Computed values

Sn7C in #215 by HSEsol => V/N 28.6 A^3/atom
Al3Mn5 in #229 by DFT (LDA) => magnetic moment per atom 1.82 μB/atom
Al6CuLa in #123 by DFT (r2SCAN) => ρ(300 K) 23.3 μΩ-cm
B5N2P2As in #160 by r²SCAN+SOC => calculated E_gap 0.26 eV
Cu3P in #182 by vdW-DF-C09 => enthalpy of formation 0.23 eV/atom; vs experiment: Cu3P (P63cm): formation enthalpy -129 kJ/mol (298 K, relative to white phosphorus)
CsRbAuBr in F-43m by DFT (r2SCAN) => enthalpy of formation -1.19 eV/atom
MgCd3Te4 in #115 by DFT-PBEsol => isotropic shear modulus μ (Hill approximation) 13.44 GPa, Hill-averaged Young's modulus 36.27 GPa, elastic stiffness coefficient c11 62.56 GPa, elastic stiffness coefficient c12 24.19 GPa, elastic stiffness coefficient c13 34.65 GPa
Sn3S2Se4 in Cm, +1.5% biaxial strain in the (001) plane, other dimensions held by r²SCAN+D3(BJ) => minimum optical phonon frequency ω_min at the Γ point (imaginary modes negative) 53.21 cm-1
Ga2AlAs3 in Cmc21 by HISS => calculated smallest direct gap 2.108 eV
Mo3NbHf in #160, on the lattice of TaNbMo3 by DFT (r2SCAN) => mean nearest-neighbour distance 2.710 angstrom, mean bond length between the Hf site and its 14 nearest neighbours 2.963 angstrom
MgCd6Se3Te4 in #160 by DFT-PBEsol => V/N 31.3 A^3/atom
CuNa2TlO2 in #107 by DFT-PBEsol => crystallographic density D_x 5.956 g/cc, mean nearest-neighbour distance 2.152 angstrom, lattice constant a 4.151 angstrom, c 11.20 angstrom, mean bond length between the Tl site and its 13 nearest neighbours 3.285 angstrom
Au2Mo3Ti3 in #155 by HISS => calculated E_gap 0.00 eV
SnGaMg2 in #139 by DFT (r2SCAN) => V/N 21.0 A^3/atom
Al2PAs in #12 by DFT-PBEsol => polycrystalline P-wave velocity 6.413 km s⁻¹, v_t (polycrystal) 3.580 km s⁻¹, elastic-constant Debye temperature T_D 421.7 K
VNbCa3O8 in #8 by N12 (remark: doubtful) => effective mass of electrons 4.14 m_e
chalcopyrite ZnGeAs2, +1.2% biaxial strain in the (001) plane by DFT (r2SCAN) => (001) out-of-plane strain -1.104 %
Al2GaP3 in #21 by vdW-DF3-opt2 => enthalpy of formation -0.57 eV/atom
Nb3Mo5 in Fmmm by DFT (r2SCAN) => ρ(300 K) 5.0 μΩ-cm
Ti3ZrTa4Si4 in #12 by PET-OMat-S (machine-learned potential) => enthalpy of formation -0.51 eV/atom
CuNi2PdSc4 in #166, +0.5% biaxial strain in the (10-10) plane by r²SCAN+rVV10 => V/N 16.4 A^3/atom
Ag2RbH3 in #71 by LMBJ => calculated smallest direct gap 2.548 eV
In2Ga2PAs3 in P3m1, +1.2% uniaxial strain along [0001] by PET-OMAD-S (machine-learned potential) (remark: without LO-TO splitting) => highest Γ-point phonon frequency 309 cm-1
Rh2TaB4 in #71, +0.75% uniaxial strain along [001] by hybrid DFT (HSE06) => calculated E_gap 0.00 eV